## hexagonal As1 Au1 Eu1 in P6₃/mmc, hexagonal, (11-20) surface, 8.8-Å-thick slab
hybrid DFT (HSE06) results
remark: doubtful
conduction band minimum below the vacuum level: 3.45 eV

## orthorhombic Sn2 Sr1 Te3 in Pmc2₁, orthorhombic, (110) surface, 8.0-Å-thick slab
r2SCAN+rVV10 results
calculated lowest direct bandgap: 1.147 eV